Simulation summary

* SnLi (space group Pm-3m), wavelength: 800, thickness: 10: PBEsol, from the optical spectrum free-carrier plasma frequency ω_p 9.27 eV
* Pt2Ge (space group I4/mmm): r2SCAN, from the optical spectrum free-carrier plasma frequency ω_p 7.17 eV
* Dy5S6 (space group C2/m): r2SCAN, from the optical spectrum free-carrier plasma frequency ω_p 4.53 eV
* Mo3KS3 (space group P63/m): r2SCAN+rVV10, from the optical spectrum free-carrier plasma frequency ω_p 1.87 eV
* Sr6Na20P3 (space group P-3), wavelength: 633, thickness: 10: PBEsol, from the optical spectrum free-carrier plasma frequency ω_p 3.64 eV
* ordered Mg1.5Hg0.5Pd (space group P4/mmm): r2SCAN, from the optical spectrum free-carrier plasma frequency ω_p 7.24 eV
* OsO2Cl (space group Cmcm): r2SCAN, from the optical spectrum free-carrier plasma frequency ω_p 4.52 eV
* Pd2Bi2Te5 (space group P-3m1): r2SCAN, from the optical spectrum free-carrier plasma frequency ω_p 4.92 eV
* Cs4C29 (space group P2/m), wavelength: 633, thickness: 10: PBEsol, from the optical spectrum free-carrier plasma frequency ω_p 2.71 eV
* AgPtYLu (space group F-43m): r2SCAN, from the optical spectrum free-carrier plasma frequency ω_p 5.46 eV
* ReYC (space group P42/mmc): r2SCAN+rVV10, from the optical spectrum free-carrier plasma frequency ω_p 4.12 eV
* Li15Cu8Si6 (space group P-3), wavelength: 633, thickness: 10: r2SCAN, from the optical spectrum free-carrier plasma frequency ω_p 4.31 eV
* Al2PtPd (space group Fm-3m): r2SCAN, from the optical spectrum free-carrier plasma frequency ω_p 8.08 eV
* NaAu (space group Pm-3m): r2SCAN, from the optical spectrum free-carrier plasma frequency ω_p 4.55 eV
* Al3AuLi2 (space group P3m1), wavelength: 300, thickness: 10: PBEsol, from the optical spectrum free-carrier plasma frequency ω_p 5.53 eV
* Ni2GaAl2 (space group P-3m1), wavelength: 633, thickness: 10: PBE, from the optical spectrum free-carrier plasma frequency ω_p 5.34 eV